First-principles data

Formula; Symmetry; Case; Theory; Result
PtZrSi2 (100) surface; Pmn21; slab thickness = 6.1 Å; MACE-MPA-0 (machine-learned potential); E_surf 1.2 J m⁻²
IrRu; Pmmn; -; GGA-PBE; "mean density of states in a window of roughly ±0.2 eV centred on E_F 0.923 states/eV per atom; average v_F 5.063 10⁵ m/s"